Computed values

MoSe2, P substituting for Se in a sheet, 12.5% P; PBE (remark: doubtful: the moment doesn't fit the electron count, so bands are partly filled on this k-mesh); net magnetic moment of the simulation cell (spin only) 0.875 Bohr magnetons; maximum site-projected spin moment 0.151 Bohr magnetons